{"formula": "Cs2Al2O(PO4)2", "sg": "P-1, triclinic", "xc": "r²SCAN shifted to the HSE06 gap", "photon energy at which the direct absorption coefficient reaches 1 μm⁻¹ [eV]": 7.57, "calculated E_onset − Eg [eV]": 0.76, "photon energy at which the direct absorption coefficient reaches 10 μm⁻¹ [eV]": 8.65, "direct contribution to the absorption coefficient at 589 nm [per μm]": 0.00, "theoretical maximum power conversion efficiency of a 0.5 μm thick solar cell from direct absorption [%]": 0.0}
{"formula": "K6H2ClF3", "sg": "C2/m", "xc": "r²SCAN shifted to the HSE06 gap", "photon energy at which the direct absorption coefficient reaches 1 μm⁻¹ [eV]": 5.47, "calculated E_onset − Eg [eV]": 0.63, "photon energy at which the direct absorption coefficient reaches 10 μm⁻¹ [eV]": 5.74, "direct contribution to the absorption coefficient at 589 nm [per μm]": 0.00, "theoretical maximum power conversion efficiency of a 0.5 μm thick solar cell from direct absorption [%]": 0.0}
{"formula": "Na2SnO3 (sodium stannate)", "sg": "C2/m, monoclinic", "xc": "r²SCAN shifted to the HSE06 gap", "photon energy at which the direct absorption coefficient reaches 1 μm⁻¹ [eV]": 4.56, "calculated E_onset − Eg [eV]": 0.17, "photon energy at which the direct absorption coefficient reaches 10 μm⁻¹ [eV]": 5.03, "direct contribution to the absorption coefficient at 589 nm [per μm]": 0.00, "theoretical maximum power conversion efficiency of a 0.5 μm thick solar cell from direct absorption [%]": 0.0}
{"formula": "Fe(CF3SO3)2·6H2O", "sg": "P-1, triclinic", "xc": "r²SCAN+U+rVV10 shifted to the HSE06 gap", "photon energy at which the direct absorption coefficient reaches 1 μm⁻¹ [eV]": 7.23, "calculated E_onset − Eg [eV]": 2.78, "photon energy at which the direct absorption coefficient reaches 10 μm⁻¹ [eV]": 8.15, "direct contribution to the absorption coefficient at 589 nm [per μm]": 0.00, "theoretical maximum power conversion efficiency of a 0.5 μm thick solar cell from direct absorption [%]": 0.0}